Computed values

harmonic transition-state theory on r2SCAN+rVV10//rev-vdW-DF2 predicts that the surface reaction HCOOH(ads) → COOH(ads) + H(ads) on Ru(0001) precovered with 1.9 ethylcyclopentadienyl groups per nm² (lateral cell area: 1.59 nm²) (remark: the same calculation in rev-vdW-DF2 missed its lab check on clean surfaces' barriers) has a log₁₀ of the forward rate constant kf (s⁻¹) at 200 °C of 11.9, a log₁₀ of the forward rate constant kf (s⁻¹) at 300 °C of 12.1, a log₁₀ of the forward rate constant kf (s⁻¹) at 400 °C of 12.2 and a log10(k_rev/s⁻¹) at 300 °C, per site at unit coverages of 3.2.

harmonic transition-state theory on r2SCAN+rVV10//rev-vdW-DF2 predicts that *TiBr2 → *TiBr + *Br on Al3Ti(110) (Al-terminated) (remark: the same calculation in rev-vdW-DF2 missed its lab check on barriers; the program warned about an electronic state) has a log₁₀ of the forward rate constant kf (s⁻¹) at 200 °C of 5.3, a log₁₀ of the forward rate constant kf (s⁻¹) at 300 °C of 6.5, a log₁₀ of the forward rate constant kf (s⁻¹) at 400 °C of 7.4 and a log10(k_rev/s⁻¹) at 300 °C, per site at unit coverages of 11.2.

harmonic transition-state theory on r2SCAN+rVV10//rev-vdW-DF2 gives the H-elimination step cyclo[CCHCHCH(O)CHCH]* → cyclo[CCCHCH(O)CHCH]* + H* on an Mo(110) slab (remark: the same calculation in rev-vdW-DF2 missed its lab check on barriers) a log₁₀ of the forward rate constant kf (s⁻¹) at 200 °C of 9.9, a log₁₀ of the forward rate constant kf (s⁻¹) at 300 °C of 10.4, a log₁₀ of the forward rate constant kf (s⁻¹) at 400 °C of 10.8 and a log10(k_rev/s⁻¹) at 300 °C, per site at unit coverages of 3.9.

harmonic transition-state theory on rev-vdW-DF2 gives the fragmentation of Ir(211)-bound BHOC(CF3)(CHC(CF3)(O)) into BH and hexafluoroacetylacetonate (hfac) adsorbates (hfac: hexafluoroacetylacetonate) (remark: this method missed its lab check on barriers) a log₁₀ of the forward rate constant kf (s⁻¹) at 200 °C of 3.8, a log₁₀ of the forward rate constant kf (s⁻¹) at 300 °C of 5.4, a log₁₀ of the forward rate constant kf (s⁻¹) at 400 °C of 6.6 and a log10(k_rev/s⁻¹) at 300 °C, per site at unit coverages of 1.6.

harmonic transition-state theory on RPBE//rev-vdW-DF2 predicts that the reaction Ti(N(CH3)2)2Cl* → Ti(N(CH3)2)2* + Cl* on Si-terminated C49-TiSi2(021) (axes a < c < b) has a log₁₀ of the forward rate constant kf (s⁻¹) at 200 °C of 10.7, a log₁₀ of the forward rate constant kf (s⁻¹) at 300 °C of 11.3, a log₁₀ of the forward rate constant kf (s⁻¹) at 400 °C of 11.7 and a log10(k_rev/s⁻¹) at 300 °C, per site at unit coverages of 9.4.

harmonic transition-state theory on RPBE//rev-vdW-DF2 predicts that the conversion of adsorbed RhCl3 and adsorbed zinc into adsorbed RhCl2 and adsorbed ZnCl on Rh(111) has a log10 of the forward rate constant in site⁻¹ s⁻¹ at 200 °C and unit coverages of 11.3, a log10 of the forward rate constant in site⁻¹ s⁻¹ at 300 °C and unit coverages of 11.5, a log10 of the forward rate constant in site⁻¹ s⁻¹ at 400 °C and unit coverages of 11.7 and a log10(k_rev/s⁻¹) at 300 °C, per site at unit coverages of 6.4.

harmonic transition-state theory on r2SCAN+rVV10//rev-vdW-DF2 gives the splitting of surface-bound SiHOCH(CH2N(CH3)2)(CH3) into surface-bound SiOCH(CH2N(CH3)2)(CH3) and one hydrogen adatom on the NiSi(111) face terminated by both nickel and silicon (remark: the same calculation in rev-vdW-DF2 missed its lab check on barriers; the surface itself rearranges; the saddle has no imaginary mode on a rigid slab) a log₁₀ of the forward rate constant kf (s⁻¹) at 200 °C of 9.5, a log₁₀ of the forward rate constant kf (s⁻¹) at 300 °C of 10.1 and a log₁₀ of the forward rate constant kf (s⁻¹) at 400 °C of 10.5.

harmonic transition-state theory on r2SCAN+rVV10//rev-vdW-DF2 gives CHNH2(a) → NH2(a) + CH(a) on the platinum (111) surface (remark: the same calculation in rev-vdW-DF2 missed its lab check on barriers) a log₁₀ of the forward rate constant kf (s⁻¹) at 200 °C of 0.3, a log₁₀ of the forward rate constant kf (s⁻¹) at 300 °C of 2.7, a log₁₀ of the forward rate constant kf (s⁻¹) at 400 °C of 4.4 and a log10(k_rev/s⁻¹) at 300 °C, per site at unit coverages of 0.5.

harmonic transition-state theory on rev-vdW-DF2 gives CH3CHCH2_ad → CH2CHCH2_ad + H_ad on RhSi(011) (MnP-type, Si-terminated, axes b < a < c) (remark: this method missed its lab check on barriers) a log₁₀ of the forward rate constant kf (s⁻¹) at 200 °C of 8.3, a log₁₀ of the forward rate constant kf (s⁻¹) at 300 °C of 9.3, a log₁₀ of the forward rate constant kf (s⁻¹) at 400 °C of 9.9, a log10(k_rev/s⁻¹) at 300 °C, per site at unit coverages of 8.2 and a log10 of the reaction probability per incident gas molecule at 300 °C of -0.8.

harmonic transition-state theory on r2SCAN+rVV10//rev-vdW-DF2 predicts that the SiN(CH3)2* → N(CH3)2* + Si* step on the Si-terminated NiSi2(111) slab (remark: the same calculation in rev-vdW-DF2 missed its lab check on barriers) has a log₁₀ of the forward rate constant kf (s⁻¹) at 200 °C of 5.1, a log₁₀ of the forward rate constant kf (s⁻¹) at 300 °C of 6.6, a log₁₀ of the forward rate constant kf (s⁻¹) at 400 °C of 7.6 and a log10(k_rev/s⁻¹) at 300 °C, per site at unit coverages of 4.8.

harmonic transition-state theory on RPBE//rev-vdW-DF2 gives N(CH3)2 ligand loss from Al(N(CH3)2)I* to give AlI* and N(CH3)2* on the Al-terminated (110) surface of Al3Ta a log₁₀ of the forward rate constant kf (s⁻¹) at 200 °C of 1.9, a log₁₀ of the forward rate constant kf (s⁻¹) at 300 °C of 3.9 and a log₁₀ of the forward rate constant kf (s⁻¹) at 400 °C of 5.3.

harmonic transition-state theory on r2SCAN+rVV10//rev-vdW-DF2 predicts that the reaction Ni(CH2CHCH2)(Cp)* → Ni(cyclo[CCHCHCHCH])(CH2CHCH2)* + H* on Al/Ni-terminated NiAl(110) precovered with 0.6 Ni(Cp) per nm² (lateral cell area: 1.64 nm²) (remark: the same calculation in rev-vdW-DF2 missed its lab check on clean surfaces' barriers; DFT didn't follow the whole path) has a log₁₀ of the forward rate constant kf (s⁻¹) at 200 °C of 4.3, a log₁₀ of the forward rate constant kf (s⁻¹) at 300 °C of 5.7, a log₁₀ of the forward rate constant kf (s⁻¹) at 400 °C of 6.7, a log10(k_rev/s⁻¹) at 300 °C, per site at unit coverages of -3.6 and a log10(sr) at 300 °C, with sr the reactive sticking coefficient without blocking by the layer of -4.9.

harmonic transition-state theory on optB88-vdW//rev-vdW-DF2 gives dissociation of adsorbed BHOC(CH3)(CHC(CH3)(O)) into acac* and BH* on Cu(111) (acac: acetylacetonate) (remark: the same calculation in rev-vdW-DF2 missed its lab check on barriers) a log₁₀ of the forward rate constant kf (s⁻¹) at 200 °C of 1.7, a log₁₀ of the forward rate constant kf (s⁻¹) at 300 °C of 3.7, a log₁₀ of the forward rate constant kf (s⁻¹) at 400 °C of 5.1 and a log10(k_rev/s⁻¹) at 300 °C, per site at unit coverages of 9.9.

harmonic transition-state theory on rev-vdW-DF2 gives the reaction Al(CH3CH(CH2)CH3)(CH2CHCH2)* → Al(CH2CHCH2)* + CH3CH(CH2)CH3* on Al/Co-terminated CoAl(110) (remark: this method missed its lab check on barriers) a log₁₀ of the forward rate constant kf (s⁻¹) at 200 °C of 1.5, a log₁₀ of the forward rate constant kf (s⁻¹) at 300 °C of 3.3, a log₁₀ of the forward rate constant kf (s⁻¹) at 400 °C of 4.5 and a log10(k_rev/s⁻¹) at 300 °C, per site at unit coverages of 4.3.

harmonic transition-state theory on optB88-vdW//rev-vdW-DF2 gives the elementary step cyclo[C(CHCH)CHCHCHCH]* + O* -> cyclo[C(CHC)CHCHCHCH]* + OH* on the Ni(111) surface (remark: the same calculation in rev-vdW-DF2 missed its lab check on barriers) a log10 of the forward rate constant in site⁻¹ s⁻¹ at 200 °C and unit coverages of 0.4, a log10 of the forward rate constant in site⁻¹ s⁻¹ at 300 °C and unit coverages of 2.7, a log10 of the forward rate constant in site⁻¹ s⁻¹ at 400 °C and unit coverages of 4.3 and a log10(k_rev/s⁻¹) at 300 °C, per site at unit coverages of 4.1.

harmonic transition-state theory on RPBE//rev-vdW-DF2 gives *SiH2Cl → *SiH2 + *Cl on CoSi2(111) (Si-terminated) a log₁₀ of the forward rate constant kf (s⁻¹) at 200 °C of 9.1, a log₁₀ of the forward rate constant kf (s⁻¹) at 300 °C of 9.6, a log₁₀ of the forward rate constant kf (s⁻¹) at 400 °C of 10.0 and a log10(k_rev/s⁻¹) at 300 °C, per site at unit coverages of 10.7.